Computed values

Formula  System  Functional  Remark  Thermodynamic charge transition level ε(0/-1) referenced to the In0.5Ga0.5As valence band maximum [eV]
interstitial H near the interface of Al2O3 on cation-terminated In0.5Ga0.5As(001)  0.4 Å into the amorphous Al2O3 from interface 1, the upper cation-terminated (001) face of In0.5Ga0.5As against Al2O3, bonded to 1 O at charge +1, bonded to 1 In at charge -1  DFT-r2SCAN  one site in one model; one charge is only metastable; includes a wider rearrangement of the stack; the H stays a proton, with its electrons on the stack's own atoms; not converged with the cell's size; a charge may be bound only by the small cell; the same calculation in HSE06 missed its lab check  0.53